[r2SCAN] Al2Pt [Fm-3m], calcium substituting for aluminum (CaAl): Ca Bader charge = 1.29 e, Ca site moment, m(Ca) = 0 Bohr magnetons, relaxation volume = 13.3 Å³, d_min(Ca-Pt) = 2.72 Å, d_min(Ca-Al) = 3.07 Å
[r2SCAN] CTa [Fm-3m], calcium diffusion by exchange with a vacancy, on the Ta sublattice, in a pair with one Ta vacancy: Bader charge on Ca at the saddle point = 1.28 e, μ(Ca) at the transition state = 0 Bohr magnetons, relaxation volume at the saddle point = 12.0 Å³, closest Ca-C contact in the saddle-point configuration = 2.31 Å
[r2SCAN] beta-Ga2O3 [C2/m], lithium-calcium pair (LiGa–CaGa), charge -1, on the Ga site with 4 O at 1.84 to 1.87 Å and the Ga site with 6 O at 1.94 to 2.07 Å, atom: Ca with 7 O at 2.16 to 2.89 Å, part of the defect: QTAIM atomic charge of Ca in the ground state = 1.58 e
[r2SCAN] IrO2 [P42/mnm], calcium diffusion by exchange with a vacancy, on the Ir sublattice, in a pair with one Ir vacancy (remark: a structure wasn't relaxed in its final electronic state): Bader charge on Ca at the saddle point = 1.60 e, μ(Ca) at the transition state = 0 Bohr magnetons, relaxation volume at the saddle point = 9.6 Å³, closest Ca-O contact in the saddle-point configuration = 2.17 Å
[r2SCAN] NV [P-6m2], calcium diffusion by exchange with a vacancy, substituting for V, as a complex with a vacant V site (remark: a structure wasn't relaxed in its final electronic state): Bader charge on Ca at the saddle point = 1.27 e, μ(Ca) at the transition state = 0.09 Bohr magnetons, relaxation volume at the saddle point = 9.9 Å³, closest Ca-N contact in the saddle-point configuration = 2.15 Å, closest Ca-V contact in the saddle-point configuration = 2.67 Å
[r2SCAN] sapphire (Al2O3), fluorine-calcium pair (FO–CaAl), charge 0, atom: Ca with 5 O at 2.06 to 2.28 Å and 1 F at 2.09 Å, part of the defect: QTAIM atomic charge of Ca in the ground state = 1.51 e
[r2SCAN] CMo2 [Pbcn], calcium diffusion by exchange with a vacancy, substituting for Mo, with an Mo vacancy partner, cell setting a < c < b: Bader charge on Ca at the saddle point = 1.23 e, μ(Ca) at the transition state = 0 Bohr magnetons, relaxation volume at the saddle point = 4.7 Å³, closest Ca-C contact in the saddle-point configuration = 2.28 Å, closest Ca-Mo contact in the saddle-point configuration = 2.96 Å